Computed values

- silver cadmium aluminum telluride (AgCdAlTe3) (Cm): TM (remark: doubtful: it includes the strain energy of another functional's geometry) formation energy -0.2 eV per atom
- BaCuGe3 (I4mm): MACE-MPA-0 (machine-learned potential) formation energy -0.3 eV per atom
- Al3 In2 La3 Mg1 Y3 (Imm2): r2SCAN formation energy -0.4 eV per atom
- Ti-Nb-Pd compound TiNbPd2 (P4/mmm): rMS-RPBEl formation energy -0.4 eV per atom
- wurtzite-derived orthorhombic ZnSnN2 (Pna2_1): PET-MAD-S 1.6 (machine-learned potential) formation energy -0.1 eV per atom
- D022 VNi3: BLYP formation energy -0.2 eV per atom
- aluminum gallium nitride (Al4GaN5) (R-3m): PET-MAD-S 1.6 (machine-learned potential) formation energy -1.2 eV per atom
- Al1 B1 Ga2 Sb4 (P-42m): PET-MAD-S 1.6 (machine-learned potential) formation energy 0.0 eV per atom